Computed values

Task: estimate the r²SCAN result for substitutional gallium on the zinc site (Ga_{Zn}) in zinc aluminum selenide (#111) (1 in every 8 substituted).
Answer: net spin moment of the cell 1 μB and largest spin moment on one atom 0.258 μB

Q: What does PBEsol+SOC give for substitutional tin on the silicon site (Sn_{Si}) in copper(II) metasilicate (#51) (1 in every 6 substituted) (remark: not the ground state; doubtful: the moment doesn't fit the electron count, so bands are partly filled on this k-mesh)?
A: The net spin moment of the cell is 3.854 μB, the largest spin moment on one atom is 0.581 μB and the largest orbital moment on one atom, in size is 0.058 μB.

Task: estimate the GGA-PBEsol result for Cl substituting for O in spinel GeCu2O4 (I41/amd) (1 in 16) (remark: doubtful: it relaxed to a cell whose proportions differ from the given one's by over 8%).
Answer: net spin moment of the cell 0.059 μB and largest spin moment on one atom 0.516 μB

Task: estimate the r²SCAN result for a neutral indium interstitial (In_{i}) in MoZnInF6 (#149) (27-atom simulation cell) (remark: doubtful).
Answer: net spin moment of the cell 10 μB

Task: estimate the r²SCAN+rVV10 result for the neutral silicon vacancy (V_{Si}) in Mg2TiSiN4 (#31) (32-atom simulation cell).
Answer: net spin moment of the cell 4 μB and largest spin moment on one atom 0.642 μB

Task: estimate the r²SCAN+rVV10 result for V substituting for Cr in Mg2InCr3S8 (R-3m) (1 in 6) (remark: not the ground state).
Answer: net spin moment of the cell 17 μB and largest spin moment on one atom 2.916 μB

Task: estimate the r²SCAN+rVV10 result for substitutional zinc on the manganese site (Zn_{Mn}) in SrMn2F6 (#12) (1 in every 8 substituted) (remark: not the ground state).
Answer: net spin moment of the cell 35 μB and largest spin moment on one atom 4.371 μB

Q: What does r²SCAN give for a neutral Zr vacancy (site 1 of 2) in Zr2TiGeO8 (P1) (36-atom cell)?
A: The net spin moment of the cell is 4 μB and the largest spin moment on one atom is 1.126 μB.

Q: What does GGA-PBEsol give for Si substituting for P in monazite-type BiPO4 (P21/c) (25% Si) (remark: doubtful: the moment doesn't fit the electron count, so bands are partly filled on this k-mesh)?
A: The net spin moment of the cell is 0.852 μB and the largest spin moment on one atom is 0.144 μB.

Q: What does r²SCAN give for substitutional sodium on the barium site (Na_{Ba}) (site 2 of 2) in Ba3HfSn2O9 (#164) (1 in every 9 substituted) (remark: doubtful)?
A: The net spin moment of the cell is 1 μB.

Task: estimate the r²SCAN+rVV10 result for substitutional rhenium on the niobium site (Re_{Nb}) in ilmenite-type LN (#148) (1 in every 8 substituted).
Answer: net spin moment of the cell 2 μB and largest spin moment on one atom 1.002 μB

Task: estimate the mBEEF result for substitutional gadolinium on the thorium site (Gd_{Th}) in Rb2CaThSe4 (#10) (1 in every 4 substituted) (remark: doubtful).
Answer: net spin moment of the cell 6.299 μB and largest spin moment on one atom 6.845 μB